## Mg$_{17}$Ba$_{2}$ [R$\bar{3}$m, rhombohedral]
r2SCAN results
bulk modulus: 32 GPa